Computed values

BaOsTeO<sub>6</sub> [P312]; hybrid DFT (HSE06); theoretical VBM–CBM gap: 1.32 eV
intermetallic Ca<sub>5</sub>Pd<sub>2</sub>Au [I4/mcm]; DFT (r2SCAN); theoretical VBM–CBM gap: 0.00 eV
intermetallic Sc<sub>3</sub>Cu [Pnma]; DFT (r2SCAN); theoretical VBM–CBM gap: 0.00 eV
ZrFeAs (zirconium iron arsenide) [I4/mmm]; DFT (r2SCAN); theoretical VBM–CBM gap: 0.00 eV
CaFe<sub>4</sub>(PO<sub>4</sub>)<sub>4</sub> [P-1]; hybrid DFT (HSE06); theoretical VBM–CBM gap: 1.63 eV
BaScHO<sub>2</sub> [P3<sub>2</sub>21]; hybrid DFT (HSE06); theoretical VBM–CBM gap: 5.15 eV
Ga3O3N [P-6]; hybrid DFT (HSE06); theoretical VBM–CBM gap: 2.67 eV
KTl<sub>3</sub>(SeO<sub>3</sub>)<sub>2</sub> [P-3m1]; DFT (r2SCAN); theoretical VBM–CBM gap: 3.63 eV
Pb4LuSb3O13 [R3m, #160]; hybrid DFT (HSE06); theoretical VBM–CBM gap: 2.47 eV
GdCI [C2/m]; r²SCAN+rVV10; theoretical VBM–CBM gap: 0.00 eV
SrAs2 [Imma]; hybrid DFT (HSE06); theoretical VBM–CBM gap: 0.00 eV
Li2MnPuSe4 [P2/m]; hybrid DFT (HSE06); theoretical VBM–CBM gap: 0.22 eV
K<sub>2</sub>Mg<sub>2</sub>Se<sub>2</sub>S [C2/m]; hybrid DFT (HSE06); theoretical VBM–CBM gap: 3.50 eV
PbCoBr<sub>4</sub> (lead cobalt bromide) [Cmcm]; hybrid DFT (HSE06); theoretical VBM–CBM gap: 3.31 eV
NiAu<sub>2</sub>ScO<sub>6</sub> (nickel gold scandium oxide) [C2/c]; hybrid DFT (HSE06); theoretical VBM–CBM gap: 0.00 eV
Ra2ScPaO6 [Fm-3m]; hybrid DFT (HSE06); theoretical VBM–CBM gap: 5.34 eV